Calculated properties

| compound | symmetry | case | theory | remark | work function [eV] | observed |
|---|---|---|---|---|---|---|
| Ru4RhAl5 | P4/mmm | (110) surface, 8.4 Å film | r²SCAN+SOC | - | 4.8 | - |
| palladium nickel sulfide (PdNi<sub>4</sub>S<sub>8</sub>) | F-43m | (0 0 1) slab, 14.2 Å thin film | HSE | - | 5.7 | - |
| NaCl-type scandium arsenide | - | (0 0 1) slab, 16.2 Å thin film | DFT-LDA | - | 4.6 | - |
| SrZnSn<sub>2</sub> intermetallic | P2<sub>1</sub>/m | (0 1 0) slab, 4.5 Å thin film | GGA-PBEsol | - | 4.1 | - |
| Ca<sub>2</sub>LaIr intermetallic | Pnma | (0 1 0) slab, 4.8 Å thin film | HSE | - | 2.5 | - |
| Ag<sub>4</sub>Cu intermetallic | - | (0001)-oriented film, approximately 11 Å thick, {111} in cubic notation, with lithium replacing the outermost silver | GGA-PBEsol | - | 3.7 | - |
| yttrium nickel germanide (YNi<sub>2</sub>Ge) | - | (10-10)-oriented film, slab thickness of about 10 Å, surface indexed in the ordered cell | GGA-PBEsol | - | 3.5 | - |
| ZrCoBC | P4/nmm | (1 0 0) slab, 6.7 Å thin film | HSE | - | 4.2 | - |
| TiIn<sub>3</sub> intermetallic | I4/mmm | (1 0 0) slab, 4.2 Å thin film | HSE | - | 3.9 | - |
| yttrium telluride (Y<sub>5</sub>Te) | P4/mmm | (1 1 0) slab, 10.7 Å thin film | GGA-PBEsol | - | 3.0 | - |
| Mo<sub>2</sub>Al intermetallic | P-3m1 | (10-11) slab, 4.4 Å thin film | HSE12s | - | 3.8 | - |
| Ni2Si | P-62m | (10-10) surface, 22.1 Å film | HSE | - | 4.9 | Ni2Si (Pnma): work function = 4.9 eV |
| Hf<sub>4</sub>ZrC<sub>2</sub>N<sub>3</sub> | C2/m | (1 0 0) slab, 14.0 Å thin film | HSE12 | - | 3.8 | - |
| ZrNb<sub>2</sub>Mo<sub>2</sub> intermetallic | - | (001)-oriented film, ≈9-Å-thick layer with the outermost Mo substituted by W, indices in the ordered crystal's lattice basis | HSE | - | 4.7 | - |
| SrLa5In4 | P4/mmm | (110) surface, 5.5 Å film | optPBE-vdW | - | 3.2 | - |
| MgAu2ZnAl | P3m1 | (11-20) surface, 8.9 Å film | HSE | - | 4.3 | - |
| RhCoZnAl intermetallic | F-43m | (1 1 0) slab, 6.2 Å thin film | GGA-PBEsol | - | 4.8 | - |
| AuAgSb | F-43m | (110) surface, 4.5 Å film | HSE | doubtful | 4.8 | - |
| zirconium titanium vanadium nitride (Zr<sub>3</sub>TiVN<sub>5</sub>) | Imm2 | (0 1 0) slab, 4.4 Å thin film | r²SCAN | not the ground state | 2.5 | - |
| CoPTe | P2<sub>1</sub>/c | (0 1 0) slab, 14.4 Å thin film | DFT-LDA | - | 5.0 | - |
| SrRhZn intermetallic | - | (100)-oriented film, ≈9-Å-thick layer with the outermost Rh substituted by Co, indices in the ordered crystal's lattice basis | HSE | - | 2.9 | - |
| TiNi<sub>4</sub> intermetallic | I4/m | (1 1 0) slab, 11.9 Å thin film | r²SCAN | - | 4.4 | - |
| Mg<sub>3</sub>La<sub>3</sub>Pt<sub>2</sub>Pd intermetallic | P-62m | (10-10) slab, 6.6 Å thin film | r²SCAN | - | 2.7 | - |
| Ti2VN3 | P21/m | (010) surface, 7.4 Å film | r²SCAN | - | 3.2 | - |